Simulation summary

| Formula | System | Theory | Remark | Nuclear quadrupole coupling constant C_Q of ¹⁷O [MHz] |
|---|---|---|---|---|
| underdense amorphous InGaZnO4 of density 5.53 g/cm³ | O atom (bonded to 1 Ga and 3 Zn; 3.91 Å from the defect) at an O vacancy (charge +2; the missing O was bonded to 1 In, 1 Ga and 1 Zn; nearest metals Ga at 2.0 Å, Zn at 2.1 Å, In at 2.3 Å, Ga at 2.6 Å and Ga at 3.3 Å) | HSE06 on r²SCAN geometries | such values missed their lab check; a learned potential made the glass; includes a lasting rearrangement of the glass | -3.98 |